{"formula": "gaseous CH3NC(CH3)NCO", "case": "10 Pa in N₂ diluent (100 Pa)", "xc": "unimolecular rate theory on PBE0-D3(BJ)", "remark": "the same calculation in ωB97M-V missed its lab check on main-group rates; faster routes may be missing", "log10 k_uni (k_uni in s⁻¹, summed over all one-step decomposition channels) at 100 °C": -11.8, "log10 k_uni (k_uni in s⁻¹, summed over all one-step decomposition channels) at 200 °C": -6.3, "log10 k_uni (k_uni in s⁻¹, summed over all one-step decomposition channels) at 300 °C": -2.7, "log10 k_uni (k_uni in s⁻¹, summed over all one-step decomposition channels) at 400 °C": -0.2, "temperature where the summed rate of all one-step unimolecular decomposition channels equals 0.01 s⁻¹ [°C]": 325}
{"formula": "gaseous BH2F", "case": "10 Pa in N₂ diluent (100 Pa)", "xc": "unimolecular rate theory on r2SCAN-D4//PBE0-D3(BJ)", "remark": "the same calculation in ωB97M-V missed its lab check on main-group rates", "log10 k_uni (k_uni in s⁻¹, summed over all one-step decomposition channels) at 100 °C": -42.0, "log10 k_uni (k_uni in s⁻¹, summed over all one-step decomposition channels) at 200 °C": -30.8, "log10 k_uni (k_uni in s⁻¹, summed over all one-step decomposition channels) at 300 °C": -23.4, "log10 k_uni (k_uni in s⁻¹, summed over all one-step decomposition channels) at 400 °C": -18.3}